[hybrid DFT (HSE06)] K2BaNpTe4 (P2/m): calculated smallest direct gap = 1.31 eV
[DFT (r2SCAN)] LiNa3O5Tc (#2): calculated smallest direct gap = 0.50 eV
[hybrid DFT (HSE06)] Cs3Br3F (C2/m): calculated smallest direct gap = 2.39 eV, calculated band gap including spin-orbit coupling = 2.29 eV
[hybrid DFT (HSE06)] Cl7SeV3 (#8): calculated smallest direct gap = 2.29 eV
[r2SCAN+rVV10] Br6Cd2Pb (#12): calculated smallest direct gap = 3.61 eV, calculated band gap including spin-orbit coupling = 3.05 eV
[hybrid DFT (HSE06)] O6RhTeZn (#163): calculated smallest direct gap = 1.01 eV
[hybrid DFT (HSE06)] Ag2O3S (#14): calculated smallest direct gap = 3.54 eV, calculated band gap including spin-orbit coupling = 3.49 eV; vs experimental value: optical gap 3.31 eV (powder, UV-vis diffuse reflectance)
[hybrid DFT (HSE06)] AsCoP (#4): calculated smallest direct gap = 0.50 eV, calculated band gap including spin-orbit coupling = 0.48 eV